Calculated properties

crystal, symmetry, system, method, remark, calculated band gap [eV]
ZrIr2Ga, No. 139, -, r²SCAN+SOC, -, 0.00
B11 TiAu, P4/nmm, +1.6% uniaxial strain along [001], r²SCAN+SOC, -, 0.00
Y3PtGa3Si2, No. 189, -, DFT-HSE06, -, 0.00
AgCd2GaO4, No. 31, -, DFT (LDA), doubtful: the gap is so narrow that the bands may be crossed or inverted, 0.02
NiAs-type cobaltous sulfide, No. 194, -, DFT-HSE06, -, 0.00
Sc2SSe2, Immm, +3% biaxial strain in the (001) plane, DFT-HSE06, -, 1.56
Rh8CoNi, P2/m, -, DFT-HSE06, -, 0.00
ZrVAu, No. 129, external pressure of 2.5 GPa, HSEsol, -, 0.00
Hf3Al2B4, No. 155, under uniaxial strain of +1.6% in the [1-100] direction, DFT-HSE06, -, 0.00
Ba2LaTaO6, No. 148, "biaxial ε_∥ = -2%, (0001) plane", DFT-HSE06, -, 4.93
Ta2PtCu3, No. 166, -, HISS, -, 0.00
Cd3MgSe4, No. 121, -, DFT-HSE06, -, 1.99
HgCd3STe3, No. 156, -, MS-B86bl, doubtful: the gap is so narrow that the bands may be crossed or inverted, 0.05
Ga3BiSe4Te2, Cm, on the lattice of BiSb3Se4Te2, vdW-DF2, doubtful: the gap is so narrow that the bands may be crossed or inverted, 0.05
Zn2HfO4, No. 12, -, r²SCAN+D3(BJ)-ATM, -, 3.34
TiSi4C5, No. 82, "biaxial ε_∥ = +2.4%, (001) plane", revTPSS, -, 1.75
YIn2GaN4, No. 111, in the unit cell of YScIn2N4, RS-DDH, -, 1.43
AlBAs2, No. 160, under uniaxial strain of -2% in the [1-100] direction, CAM-B3LYP, "doubtful: the step to a band edge, which was taken from another method's bands, may not hold here", 3.87
CsRbSn2F6, Pm, on the lattice of CsRbGe2F6, DD-r²SCANH, -, 4.37
Sr2Y2O5, C2/m, on the lattice of Sr2Sc2O5, AM05, -, 3.05
Mn2OSe, No. 156, external pressure of 1 GPa, DFT (LDA), -, 0.00
In2Al5As6Sb, No. 160, "biaxial ε_∥ = -0.75%, (0001) plane", DFT-HSE06, -, 0.37
Cs3K3Br2ClI3, No. 8, -, DFT-HSE06, -, 4.82
Rh2Cu3, No. 139, -, DFT-HSE06, -, 0.00